PBEsol on HSE06 geometries run on monoclinic ZrO2, Ge–Si complex (GeZr–SiZr), charge -1, spin 1/2, about C1 symmetry, nucleus: O with 1 Ge at 1.87 Å and 2 Zr at 2.09 to 2.13 Å, 1.87 Å from the atom with the most spin (remark: this charge is never the stable one) finished: isotropic ¹⁷O hyperfine coupling a = -15.5 MHz, axial ¹⁷O hyperfine coupling b (A∥ = a + 2b) = -9.34 MHz, quadrupole coupling eQVzz/h of ¹⁷O = -2.73 MHz, net spin on the atom (in its Voronoi cell) = 0.058 electrons
r²SCAN on HSE06 geometries run on monoclinic HfO2 (space group P21/c), Si on Hf's site next to Si on Hf's site, charge -1, spin 1/2, about C1 symmetry, nucleus: O with 1 Si at 1.68 Å and 2 Hf at 2.10 to 2.18 Å, 1.68 Å from the atom with the most spin (remark: this charge is never the stable one; in a test radical the isotropic part was over 25% off the all-electron value) finished: isotropic ¹⁷O hyperfine coupling a = -51.4 MHz, axial ¹⁷O hyperfine coupling b (A∥ = a + 2b) = -9.52 MHz
r²SCAN on HSE06 geometries run on sapphire (Al2O3), Ni substituting for Al (NiAl), charge 0, spin 1/2, about C1 symmetry, nucleus: O with 3 Al at 1.83 to 1.93 Å and 1 Ni at 1.96 Å, 1.96 Å from the atom with the most spin (remark: in a test radical the isotropic part was over 25% off the all-electron value) finished: isotropic ¹⁷O hyperfine coupling a = -48.6 MHz, axial ¹⁷O hyperfine coupling b (A∥ = a + 2b) = -12.1 MHz
r²SCAN on HSE06 geometries run on ordered Hf0.5Zr0.5O2 (space group No. 7), Co substituting for Hf (CoHf), polar orthorhombic phase, Hf and Zr in alternate (001) planes, charge -2, spin 3/2, about C1 symmetry, nucleus: O with 2 Zr at 2.08 to 2.20 Å, 1 Hf at 2.16 Å and 1 Co at 2.28 Å, 2.28 Å from the atom with the most spin (remark: in a test radical the isotropic part was over 25% off the all-electron value) finished: isotropic ¹⁷O hyperfine coupling a = -9.34 MHz, axial ¹⁷O hyperfine coupling b (A∥ = a + 2b) = -2.56 MHz